clean Si(111)-2×2 with adatoms, band of the Si-Si stretch of SiH3 bonded to Si (mixed with the motion of the slab's own bonds; 2 modes per cell) at the reacting site after the step Si2H6(g) → SiH3* + SiH3* (at an adatom and the nearest rest atom (bare Si and bare Si)), 1.5 nm² surface cell by rev-vdW-DF2 (remark: not checked against measurements; the product may have lower forms; less sure, as it couples to atoms that were held) -> infrared band strength per cell for out-of-plane polarisation 4.2 km/mol
(0001) surface of β-Si3N4 bearing 6.0 NH2 and 6.0 NH per square nanometer, band of the symmetric C-H stretch of CH3 bonded to Si (one mode per cell) at the reacting site after the step N-H* + SiMe2(NMe2)2 → N-SiMe(NMe2)2* + CH4, 1.5 nm² surface cell by GGA-PBEsol (remark: not checked against measurements; the product may have lower forms) -> infrared band strength per cell for out-of-plane polarisation 6.2 km/mol
SiO2(101) (α-cristobalite, 4.9 single silanols/nm²), band of the antisymmetric C-H stretch of CH2 bonded to C and N (the lower in wavenumber of 2 such; one mode per cell) at the reacting site after the step O-H* + Hf(NEtMe)4 → O-Hf(NEtMe)3* + HNEtMe, 1.6 nm² surface cell by rev-vdW-DF2 (remark: not checked against measurements; the product may have lower forms) -> infrared band strength per cell for out-of-plane polarisation 4.3 km/mol